Compound  Symmetry  System  lab value  Functional  Hole effective mass (harmonic mean over directions) [mₑ]  Total energy per atom referenced to zero strain [meV/atom]  Direction-averaged in-plane stress σ_ip (positive for tension) [GPa]
zinc-blende GaAs  F-43m  -3% biaxial strain in the (001) plane, other dimensions held  unstrained GaAs (zinc blende, F-43m): hole mass 0.5 m_e  DFT-LDA  0.115  23.66  -5.929